Calculated properties

## Rb2Np2S5 (#64)
HSE results
calculated least direct gap: 0.66 eV

## IF3 (#62)
r2SCAN+rVV10 results
mean Bader charge (I): 1.97 e
mean Bader charge (F): -0.66 e

## Ti4Co3Ni (R-3m)
r²SCAN results
volume: 13.4 Å³ per atom

## ScTiIrO6 (P-31c)
r²SCAN results
electrons per atom (filled shells, O 2p): 4.9
band centre from the valence band top (filled shells, O 2p): -3.97 eV

## SiHTe (#12)
HSE results
calculated least direct gap: 2.61 eV
calculated band gap with spin-orbit coupling: 2.52 eV
calculated least direct gap with spin-orbit coupling: 2.56 eV

## Ta5Co (#65)
r²SCAN results
nearest neighbours (Ta–Co): 2.69 Å
nearest neighbours (Ta–Ta): 2.77 Å

## FeCoIr2 (#123)
r²SCAN results
calculated band gap with spin-orbit coupling: 0.00 eV

## RaReO4 (I41/a)
r²SCAN results
mean electron effective mass: 5.10 electron masses

## BiCd2O2(PO4) (Cmc21)
r²SCAN results
formation energy: -1.80 eV per atom

## La4Ni3RuSi4 (#115)
r²SCAN results
remark: metallic, and in good metals electrons carry most of the heat
bulk over shear modulus: 1.90
longitudinal sound speed: 3.79 km/s
transverse sound speed: 2.11 km/s
mean sound speed: 2.35 km/s
Debye temperature: 255 K
minimum lattice thermal conductivity: 0.59 W/(m K)

## Li13P4N10Br3 (#225)
r²SCAN results
bulk modulus: 69 GPa

## SrAg5Al2 (#71)
r²SCAN results
remark: metallic, and in good metals electrons carry most of the heat
bulk over shear modulus: 3.23
longitudinal sound speed: 3.70 km/s
transverse sound speed: 1.73 km/s
mean sound speed: 1.95 km/s
Debye temperature: 212 K
minimum lattice thermal conductivity: 0.53 W/(m K)

## Sr2MnIr4Ge3 (#115)
r²SCAN results
quadrupole coupling size (Mn): 11.1 MHz
highest NQR line (Mn): 3.32 MHz

## Ca2Au6Si3 (#189)
r²SCAN results
plasma frequency: 4.30 eV
rms Fermi velocity: 5.91 ×10⁵ m/s
resistivity times mean free path: 17.4 ×10⁻¹⁶ Ω m²
lowest plasma frequency: 3.49 eV
highest plasma frequency: 5.58 eV
resistivity times mean free path along best axis: 10.8 ×10⁻¹⁶ Ω m²

## NaSrFeF6 (#19)
HSE results
sizes of the largest moments within atomic spheres (Fe): 4.12 μB

## C18H9Cl2F3N4O (#4)
r2SCAN+rVV10 results
nearest neighbours (H–O): 1.00 Å
nearest neighbours (C–H): 1.08 Å
nearest neighbours (C–N): 1.16 Å
nearest neighbours (C–F): 1.34 Å
nearest neighbours (C–O): 1.34 Å
nearest neighbours (N–N): 1.34 Å

## CeCmPo6 (Amm2)
r2SCAN+rVV10 results
states at Fermi level with spin-orbit coupling: 0.32 per eV per atom

## Li2CuCl3 (#44)
r²SCAN results
electron density of states mass: 0.45 m_e
effective density of conduction states at 300 K: 7.7e+18 per cm³
distance to the next conduction band: 2.46 eV
hole mass: 5.2 m_e
hole density of states mass: 13 m_e
effective density of valence states at 300 K: 1.2e+21 per cm³

## Sc2MgGa (#123)
r²SCAN results
remark: metallic, and in good metals electrons carry most of the heat
electronic thermal conductivity by Wiedemann Franz at 300 K (PBEsol): 23 W/(m K)
bulk over shear modulus: 1.95
longitudinal sound speed: 5.46 km/s
transverse sound speed: 3.02 km/s
mean sound speed: 3.36 km/s
Debye temperature: 366 K
minimum lattice thermal conductivity: 0.86 W/(m K)

## Hf6ZnSb2 (#189)
r²SCAN results
states at the Fermi level per eV per atom of its element (Hf 5d): 0.51
states at the Fermi level per eV per atom of its element (Zn 3d): 0.022
states at the Fermi level per eV per atom of its element (Sb 5s): 0.004
states at the Fermi level per eV per atom of its element (Sb 5p): 0.053

## Sr3Ce2HfN6 (#12)
r²SCAN results
formation energy: -1.45 eV per atom

## La5PTe5 (#12)
r2SCAN+rVV10 results
unscreened plasma energy of free electrons: 2.93 eV
least unscreened plasma energy over polarisations: 2.57 eV
lowest plasmon: 1.16 eV
width of clear window above plasmon: 0.67 eV
sunlight absorbed by an opaque piece: 71 %
daylight through a 10 nm film: 64 %

## RbCa2NpBr8 (P2/m)
r2SCAN+rVV10 results
hole mass (at 7° from a): 7.6 m_e
hole mass (at 7° from the normal to the ab plane): 26 m_e

## Cr4SiSe8 (#216)
r²SCAN results
mean spins with what they induce (Cr): 3 μB